{"formula": "Al3GaN3As", "sg": "Pm", "xc": "rMS-RPBEl", "near-Fermi-level density of states (DOS, window half-width ≈ 0.4 eV) [states/eV per atom]": 0.060}
{"formula": "Ru6WNbSi4", "sg": "I4/mmm", "case": "uniaxially strained by +0.5% along [001]", "xc": "HISS", "near-Fermi-level density of states (DOS, window half-width ≈ 0.4 eV) [states/eV per atom]": 0.320}
{"formula": "AuMgSrSiGe", "sg": "C2221", "xc": "AM05", "near-Fermi-level density of states (DOS, window half-width ≈ 0.4 eV) [states/eV per atom]": 0.237}
{"formula": "Ni4Ru2PtIrSi4", "sg": "I4mm", "xc": "DFT-HSE06", "remark": "doubtful: the cells may be in different spin or electronic states, so their differences needn't come from the stated change", "near-Fermi-level density of states (DOS, window half-width ≈ 0.4 eV) [states/eV per atom]": 0.216, "max. Γ phonon freq. (computed cell) [cm^-1]": 442.2}